Simulation summary

uncoated GaN(10-10) substrate, ordered monolayer of the phosphonic acid C2H7O3P (R-PO(OH)2 → RPO3H* + H*, R = ethyl, H* on a surface anion), 2-molecule cell, 4.06 molecules/nm² by r2SCAN+rVV10 on rev-vdW-DF2 geometries (remark: this kind of calculation missed its lab check; such changes were mostly too negative; protons moved, so the layer isn't quite the equation's product) -> WF shift vs. uncoated substrate (flat-band vacuum-level step) 0.53 eV
bare Pt(111), ordered monolayer of the carboxylic acid C7H6O2 (R-COOH → RCOO* + ½ H2, R = phenyl), 5 molecules per nm², 2 per cell by BEEF-vdW on rev-vdW-DF2 geometries (remark: this kind of calculation missed its lab check; such changes were mostly too negative) -> work-function modification Δϕ due to the coating -2.18 eV
hydroxylated wurtzite ZnO(0001), with 5.6 bridging OH per nm², ordered monolayer of the aminosilane C22H49NSi (O-H* + R-SiMe2(NMe2) → O-SiMe2R* + HNMe2, R = octadecyl), 2.22 molecules per nm², 2 per cell by r2SCAN+rVV10 on rev-vdW-DF2 geometries (remark: this kind of calculation missed its lab check; the polar slab has an unscreened field; such changes were mostly too negative) -> WF shift vs. uncoated substrate (flat-band vacuum-level step) 0.67 eV
uncoated AlN(10-10) substrate, ordered monolayer of the alcohol C4H10O (R-OH → RO* + H*, R = butyl, H* on a surface anion), 2-molecule cell, 2.59 molecules/nm² by optB88-vdW on rev-vdW-DF2 geometries (remark: this kind of calculation missed its lab check; such changes were mostly too negative) -> WF shift vs. uncoated substrate (flat-band vacuum-level step) -1.14 eV
bare (-111) surface of the monoclinic polymorph of HfO2, ordered monolayer of the carboxylic acid C7HF5O2 (R-COOH → RCOO* + H*, R = pentafluorophenyl, H* on a surface anion), 3-molecule cell, 3.44 molecules/nm² by optB88-vdW on rev-vdW-DF2 geometries (remark: this kind of calculation missed its lab check; such changes were mostly too negative) -> WF shift vs. uncoated substrate (flat-band vacuum-level step) -0.36 eV
clean W(110) single-crystal surface, ordered monolayer of the carboxylic acid C12H22O2 (R-COOH → RCOO* + ½ H2, R = undec-10-enyl), 1-molecule cell, 3.54 molecules/nm² by BEEF-vdW on rev-vdW-DF2 geometries (remark: this kind of calculation missed its lab check; such changes were mostly too negative; a carboxylate has bent over, and binds through its carbon too) -> work-function modification Δϕ due to the coating -0.78 eV
clean Ir(111) single-crystal surface, ordered monolayer of the carboxylic acid C7HF5O2 (R-COOH → RCOO* + ½ H2, R = pentafluorophenyl), 2-molecule cell, 3.14 molecules/nm² by rev-vdW-DF2 (remark: this kind of calculation missed its lab check; such changes were mostly too negative) -> work-function modification Δϕ due to the coating -0.35 eV
clean Au(111) single-crystal surface, ordered monolayer of the alcohol C12H26O (R-OH → RO* + ½ H2, R = dodecyl), 2-molecule cell, 3.92 molecules/nm² by optB88-vdW on rev-vdW-DF2 geometries (remark: this kind of calculation missed its lab check; such changes were mostly too negative; noisy by about 0.05 eV; without the herringbone reconstruction) -> work-function modification Δϕ due to the coating -0.73 eV
4H-SiC(0001), with one OH on each top Si atom, ordered monolayer of the aminosilane C10H17NSi (O-H* + R-SiMe2(NMe2) → O-SiMe2R* + HNMe2, R = phenyl), 2.44 molecules per nm², 1 per cell by rev-vdW-DF2 (remark: this kind of calculation missed its lab check; on the hexagonally stacked one of this polytype's two terraces; such changes were mostly too negative; the uncoated slab has two close forms, which differ in work function) -> WF shift vs. uncoated substrate (flat-band vacuum-level step) -0.19 eV
clean Cu(110) single-crystal surface, ordered monolayer of the thiol C4H10S (R-SH → RS* + ½ H2, R = butyl), 1-molecule cell, 3.72 molecules/nm² by r2SCAN+rVV10 on rev-vdW-DF2 geometries (remark: this kind of calculation missed its lab check; without the metal adatoms that real thiolates bind; such changes were mostly too negative; a thicker slab binds a little more weakly) -> work-function modification Δϕ due to the coating -0.76 eV
bare (001) surface of the monoclinic polymorph of WO3, ordered monolayer of C6H6O (R-OH → RO* + H*, R = phenyl, H* on a surface anion), 2-molecule cell, 3.69 molecules/nm² by optB88-vdW on rev-vdW-DF2 geometries (remark: this kind of calculation missed its lab check; such changes were mostly too negative; protons moved, so the layer isn't quite the equation's product) -> WF shift vs. uncoated substrate (flat-band vacuum-level step) -1.30 eV
bare Ti(0001), ordered monolayer of the amine C4H11N (R-NH2 → RNH2*, R = butyl), 3.85 molecules per nm², 2 per cell by r2SCAN+rVV10 on rev-vdW-DF2 geometries (remark: this kind of calculation missed its lab check; r2SCAN+rVV10's magnetism here may be an artefact; such changes were mostly too negative; without spin, though the layer may be magnetic) -> work-function modification Δϕ due to the coating -2.61 eV
bare (001) facet of the β polymorph of Mo2N, ordered monolayer of the amine C4H11N (R-NH2 → RNH2*, R = butyl), 1-molecule cell, 5.54 molecules/nm² by optB88-vdW on rev-vdW-DF2 geometries (remark: this kind of calculation missed its lab check; r2SCAN+rVV10's magnetism here may be an artefact; such changes were mostly too negative; noisy by about 0.05 eV; its size may be too small, as electrons can leak through the layer) -> work-function modification Δϕ due to the coating -2.53 eV
bare Ta(110), ordered monolayer of the carboxylic acid C12H25NO2 (R-COOH → RCOO* + ½ H2, R = 11-aminoundecyl), 3.72 molecules per nm², 2 per cell by optB88-vdW on rev-vdW-DF2 geometries (remark: this kind of calculation missed its lab check; such changes were mostly too negative; noisy by about 0.05 eV; a carboxylate has bent over, and binds through its carbon too) -> work-function modification Δϕ due to the coating -1.28 eV
bare hexagonal La2O3(0001), ordered monolayer of the sulfonic acid C18H38O3S (R-SO3H → RSO3* + H*, R = octadecyl, H* on a surface anion), 2-molecule cell, 4.99 molecules/nm² by rev-vdW-DF2 (remark: this kind of calculation missed its lab check; such changes were mostly too negative; includes a rearrangement of the surface) -> WF shift vs. uncoated substrate (flat-band vacuum-level step) -0.11 eV
hydroxylated α-quartz SiO2(0001) (9.7 geminal silanols/nm²), ordered monolayer of the aminosilane C10H12F5NSi (O-H* + R-SiMe2(NMe2) → O-SiMe2R* + HNMe2, R = pentafluorophenyl), 2-molecule cell, 1.95 molecules/nm² by BEEF-vdW on rev-vdW-DF2 geometries (remark: this kind of calculation missed its lab check; such changes were mostly too negative) -> WF shift vs. uncoated substrate (flat-band vacuum-level step) -0.14 eV
uncoated NiAl(110) substrate, ordered monolayer of the thiol C6H5F9S (R-SH → RS* + ½ H2, R = 1H,1H,2H,2H-perfluorohexyl), 1-molecule cell, 2.89 molecules/nm² by optB88-vdW on rev-vdW-DF2 geometries (remark: this kind of calculation missed its lab check; such changes were mostly too negative; noisy by about 0.05 eV) -> work-function modification Δϕ due to the coating -0.08 eV
uncoated TiN(100) substrate, ordered monolayer of the amine C4H11N (R-NH2 → RNH2*, R = butyl), 2-molecule cell, 4.48 molecules/nm² by BEEF-vdW on rev-vdW-DF2 geometries (remark: this kind of calculation missed its lab check; such changes were mostly too negative; its size may be too small, as electrons can leak through the layer) -> work-function modification Δϕ due to the coating -1.07 eV
bare W2N(001) crystallizing in the tetragonal β-Mo2N type, ordered monolayer of the thiol C18H38S (R-SH → RS* + ½ H2, R = octadecyl), 1-molecule cell, 5.46 molecules/nm² by BEEF-vdW on rev-vdW-DF2 geometries (remark: this kind of calculation missed its lab check; such changes were mostly too negative) -> work-function modification Δϕ due to the coating -0.76 eV
bare (010) facet of the β polymorph of Ga2O3, ordered monolayer of the phosphonic acid C4H11O3P (R-PO(OH)2 → RPO3H* + H*, R = butyl, H* on a surface anion), 3-molecule cell, 4.37 molecules/nm² by r2SCAN+rVV10 on rev-vdW-DF2 geometries (remark: this kind of calculation missed its lab check; such changes were mostly too negative; protons moved, so the layer isn't quite the equation's product) -> WF shift vs. uncoated substrate (flat-band vacuum-level step) -1.14 eV
clean Co(0001) single-crystal surface, ordered monolayer of the phosphonic acid C18H39O3P (R-PO(OH)2 → RPO3H* + ½ H2, R = octadecyl), 1-molecule cell, 4.76 molecules/nm² by rev-vdW-DF2 (remark: this kind of calculation missed its lab check; such changes were mostly too negative) -> work-function modification Δϕ due to the coating -1.62 eV
bare TiO2(110) in the rutile structure, ordered monolayer of the alcohol C4H10O (R-OH → RO* + H*, R = butyl, H* on a surface anion), 2-molecule cell, 3.49 molecules/nm² by BEEF-vdW on rev-vdW-DF2 geometries (remark: this kind of calculation missed its lab check; sensitive to the slab's thickness; such changes were mostly too negative; protons moved, so the layer isn't quite the equation's product) -> WF shift vs. uncoated substrate (flat-band vacuum-level step) -1.57 eV
uncoated ZrN(100) substrate, ordered monolayer of the thiol C12H26S (R-SH → RS* + ½ H2, R = dodecyl), 1-molecule cell, 4.77 molecules/nm² by BEEF-vdW on rev-vdW-DF2 geometries (remark: this kind of calculation missed its lab check; such changes were mostly too negative) -> work-function modification Δϕ due to the coating 0.97 eV
unpassivated θ-TaN(0001), Ta-terminated, ordered monolayer of the thiol C6H6S (R-SH → RS* + ½ H2, R = phenyl), 2-molecule cell, 4.48 molecules/nm² by r2SCAN+rVV10 on rev-vdW-DF2 geometries (remark: this kind of calculation missed its lab check; such changes were mostly too negative; a ring has leant over, and binds through its carbons) -> work-function modification Δϕ due to the coating -2.39 eV
bare GeO2(110) in the rutile structure, ordered monolayer of the thiol C6H6S (R-SH → RS* + H*, R = phenyl, H* on a surface anion), 1-molecule cell, 2.8 molecules/nm² by optB88-vdW on rev-vdW-DF2 geometries (remark: this kind of calculation missed its lab check; sensitive to the slab's thickness; such changes were mostly too negative) -> WF shift vs. uncoated substrate (flat-band vacuum-level step) -1.68 eV
bare (-111) surface of the monoclinic polymorph of ZrO2, ordered monolayer of the sulfonic acid C10H5F17O3S (R-SO3H → RSO3* + H*, R = 1H,1H,2H,2H-perfluorodecyl, H* on a surface anion), 3-molecule cell, 3.38 molecules/nm² by r2SCAN+rVV10 on rev-vdW-DF2 geometries (remark: this kind of calculation missed its lab check; such changes were mostly too negative) -> WF shift vs. uncoated substrate (flat-band vacuum-level step) 0.73 eV
uncoated RuO2(110) substrate, ordered monolayer of the amine C18H39N (R-NH2 → RNH2*, R = octadecyl), 2-molecule cell, 3.4 molecules/nm² by BEEF-vdW on rev-vdW-DF2 geometries (remark: this kind of calculation missed its lab check; r2SCAN+rVV10's magnetism here may be an artefact; such changes were mostly too negative; without spin, though the layer may be magnetic) -> work-function modification Δϕ due to the coating -1.87 eV
clean Ru(0001) single-crystal surface, ordered monolayer of the amine C10H6F17N (R-NH2 → RNH2*, R = 1H,1H,2H,2H-perfluorodecyl), 1-molecule cell, 2.27 molecules/nm² by optB88-vdW on rev-vdW-DF2 geometries (remark: this kind of calculation missed its lab check; such changes were mostly too negative; noisy by about 0.05 eV) -> work-function modification Δϕ due to the coating -1.07 eV
bare rutile SnO2(110), ordered monolayer of the carboxylic acid C12H22O2 (R-COOH → RCOO* + H*, R = undec-10-enyl, H* on a surface anion), 4.66 molecules per nm², 2 per cell by BEEF-vdW on rev-vdW-DF2 geometries (remark: this kind of calculation missed its lab check; sensitive to the slab's thickness; such changes were mostly too negative; not every molecule is bonded to the surface; protons moved, so the layer isn't quite the equation's product) -> WF shift vs. uncoated substrate (flat-band vacuum-level step) -1.72 eV
(2×1) phase of H on Ge(100) with all dimers doubly occupied (one H per dimer atom), ordered monolayer of the alkene C14H12 (Ge-H* + R-CH=CH2 → Ge-CH2CH2R*, R = biphenyl-4-yl), 2-molecule cell, 3.13 molecules/nm² by optB88-vdW on rev-vdW-DF2 geometries (remark: this kind of calculation missed its lab check; such changes were mostly too negative) -> WF shift vs. uncoated substrate (flat-band vacuum-level step) -0.56 eV
clean Mo(110) single-crystal surface, ordered monolayer of the alcohol C4H10O (R-OH → RO* + ½ H2, R = butyl), 1-molecule cell, 3.58 molecules/nm² by r2SCAN+rVV10 on rev-vdW-DF2 geometries (remark: this kind of calculation missed its lab check; such changes were mostly too negative) -> work-function modification Δϕ due to the coating -1.76 eV
bare WC(0001), ending in W, ordered monolayer of the carboxylic acid C5H10O2 (R-COOH → RCOO* + ½ H2, R = butyl), 2-molecule cell, 3.9 molecules/nm² by optB88-vdW on rev-vdW-DF2 geometries (remark: this kind of calculation missed its lab check; such changes were mostly too negative; noisy by about 0.05 eV; a carboxylate has bent over, and binds through its carbon too) -> work-function modification Δϕ due to the coating -1.19 eV